DFT results

* clean (111) surface of copper, surface Cu atom (bonded to 9 Cu, and to Si of the adsorbate; level with the adsorbate-free surface's top heavy atom; Cu-Cu 2.48 to 2.58 Å, Cu-adsorbate Si 2.79 Å) beside reacted Si(nPr)Cl3 (split into C3H7Cl2Si (on Cu) and Cl (on Cu)), 1.14 nm⁻² coverage: r2SCAN ΔSCF on r2SCAN+rVV10 geometries (remark: its lab check passed, but had no case like this; other products may be lower) core-level Cu 2p3/2 binding energy (from the Fermi level, calibrated to one measured line) 932.62 eV, core-level Cu 2p3/2 binding-energy shift (relative to the substrate's own line) -0.18 eV, initial-state part of the Cu 2p3/2 shift (relative to the substrate's own line) -0.38 eV, final-state (screening) part of the Cu 2p3/2 shift (relative to the substrate's own line) 0.20 eV